{"formula": "α-cristobalite SiO2(101) surface with 4.9 single silanol groups per nm²", "case": "band of the Hf-O stretch of O bonded to C and Hf (mixed with the skeletal bend at O bonded to C and Hf; one mode per cell) at the reacting site after the step O-HfCl3* + glycol → O-HfCl2(OCH2CH2OH)* + HCl (earlier: HfCl4 binds at O-H and loses Cl as HCl), 1.6 nm² cell", "xc": "rev-vdW-DF2", "remark": "the product may have lower forms", "mean internuclear distance r of the bonds taking part in the stretch [Å]": 1.996}